4H-SiC, Pd at the C position (Pd_C), 4H structure, h site of the C sublattice, 1e20 uncharged defects per cm³, mean over all directions
functional: PBEsol (partly with r²SCAN force constants) + T-matrix and Boltzmann transport
remark: the same calculation in r2SCAN missed its lab check; from a small supercell, whose images affect the defect strongly
lattice thermal conductivity at 300 K (with only the defect's mass change): 157 W/(m K)
lattice thermal conductivity at 300 K (with only the defect's force-constant change): 183 W/(m K)